Vanadium on the Pt site in fluorite-type Sn₂Pt (1 in 8) was studied in r2SCAN, where its electronic density of states near the Fermi level (within about 0.4 eV) equals 0.314 states/eV per atom, its spin polarisation near the Fermi level equals 8.63 %, its net spin magnetic moment per cell equals 2.38 μB and its largest on-site spin moment equals 2.185 μB. Pt on the Ru site (PtRu) in tetragonal Sn₂Ru (I4/mcm, no. 140) (1 in 8) was studied in HSE06, where its electronic density of states near the Fermi level (within about 0.4 eV) equals 0.407 states/eV per atom. A neutral S vacancy (VS) (site 2 of 2) in monoclinic La₄GeAsS₂ (P2/m, no. 10) (32-atom cell) was studied in r2SCAN, where its electronic density of states near the Fermi level (within about 0.4 eV) equals 0.378 states/eV per atom. A neutral Zn vacancy in La5Ag2Zn (I4/mcm) (32-atom cell) was studied in r2SCAN+SOC, where its electronic density of states near the Fermi level (within about 0.4 eV) equals 1.117 states/eV per atom. Ca on the Ba site (CaBa) in hexagonal Mg₂Ba (P6₃/mmc, no. 194) (1 in 12) was studied in r2SCAN, where its electronic density of states near the Fermi level (within about 0.4 eV) equals 0.757 states/eV per atom. Neutral B at an interstitial site (Bᵢ) in tetragonal Al₅CuHf (P4/mmm, no. 123) (28-atom cell) was studied in optB88-vdW, where its electronic density of states near the Fermi level (within about 0.4 eV) equals 0.408 states/eV per atom. monoclinic SnY₄SbSe₂ (P2/m, no. 10) was studied in PBEsol, where its electronic density of states near the Fermi level (within about 0.4 eV) equals 0.320 states/eV per atom, its G_VRH equals 39.92 GPa, its VRH-averaged elastic modulus E equals 100.5 GPa, its VRH Poisson's ratio equals 0.259, its aggregate compressional wave velocity VP equals 4.511 km/s and its polycrystalline transverse sound velocity equals 2.574 km/s. Within optPBE-vdW, a neutral Cr vacancy (VCr) (site 3 of 5) in tetragonal Cr₅NbTa₂N₄ (P4mm, no. 99) (48-atom cell) (remark: doubtful) is found to have an electronic density of states near the Fermi level (within about 0.4 eV) of 0.473 states/eV per atom, a spin polarisation near the Fermi level of 8.52 %, a net spin magnetic moment per cell of 9.274 μB and a largest on-site spin moment of 2.240 μB. Within LDA, Be on the Ni site (BeNi) in cubic NiSi₂ (Fm-3m, no. 225) (1 in 8) is found to have an electronic density of states near the Fermi level (within about 0.4 eV) of 0.284 states/eV per atom. Within PBEsol, a neutral Ge vacancy in Sr3NiAl3Ge2 (P31m) (27-atom cell) is found to have an electronic density of states near the Fermi level (within about 0.4 eV) of 0.441 states/eV per atom. Within r2SCAN, neutral H at an interstitial site (Hᵢ) in rhombohedral Ti₂Se₃ (R-3, no. 148) (30-atom cell) is found to have an electronic density of states near the Fermi level (within about 0.4 eV) of 0.612 states/eV per atom. Within LDA, a neutral P vacancy (VP) in tetragonal UPTe (I4/mmm, no. 139) (30-atom cell) is found to have an electronic density of states near the Fermi level (within about 0.4 eV) of 2.171 states/eV per atom, a spin polarisation near the Fermi level of 62.80 %, a net spin magnetic moment per cell of 15.68 μB and a largest on-site spin moment of 1.511 μB.